compound, symmetry, system, theory, remark, result
Ge2SeTe, Pmc21, "sheet, 2 layers", rev-vdW-DF2, "doubtful: the cells may differ in a second way, such as a distortion that only some of them made, so their differences needn't come from the stated change", cleavage energy Ecl 0.46 J m⁻²
Ag2TeI6, R-3, -, PBEsol+D3, -, volume per atom 32.8 A^3/atom
Mn1 Ni2 Sc3(110) slab, "P4/mmm, no. 123", 4.4-Å-thick slab, DFT (r2SCAN), -, surface energy per unit area 1.29 J m⁻²
C1 Hf1 N2 Zr2, "I4/mmm, no. 139", "P substituting for C, 1 out of 5", MACE-MPA-0 (machine-learned potential), -, substitution energy E_sub 1.02 eV
Sr3InO, Pmma, "neutral In vacancy, 30-atom cell, from the pure elements", r2SCAN+D3(BJ), doubtful: it includes the strain energy of another functional's geometry, ΔEf 1.48 eV
In4 La1 Ru1, -, "(001) slab, thickness: approx. 15 Å, indexing: ordered cell, substitution: Ga for outermost In", hybrid DFT (HSE06), "doubtful: the average over energy may be far from the value at the Fermi level itself, and can even change the other way", N(E) within ~0.2 eV of EF 0.358 states/eV per atom
ZrTi2Sn2S10, -, "Bi substituting for S (next to 3 Ti) in a sheet, 1 in 30", DFT (r2SCAN), -, cell parameter a 3.589 Å; length of lattice vector b 31.57 Å; vertical height h between the lowest and highest atoms 3.682 Å; ΔA_atom/A_atom 0.964 %
Pt4 V1(110) slab, "I4/m, no. 87", 8.7-Å-thick slab, hybrid DFT (HSE06), doubtful: it includes the strain energy of another functional's geometry, surface energy per unit area 2.28 J m⁻²
Al4 As4 In1 P1, "R3m, no. 160", "Ge substituting for As (site 3 of 4), 1 out of 16", hybrid DFT (HSE06), doubtful: it includes the strain energy of another functional's geometry, substitution energy E_sub 2.16 eV
Ca4 Ni1 O6, "R-3c, no. 167", -, WC, doubtful: it includes the strain energy of another functional's geometry, formation energy from the elements -2.46 eV atom⁻¹
1T-platinum diselenide, -, -, hybrid DFT (HSE06), -, N(E) within ~0.4 eV of EF 0.096 states/eV per atom
Ge3 Mg8 Si1, "Pm-3m, no. 221", "neutral Ge interstitial, 24-site supercell, all Δμ = 0 relative to the elemental phases", SevenNet-l3i5 (machine-learned potential), -, ΔEf 1.38 eV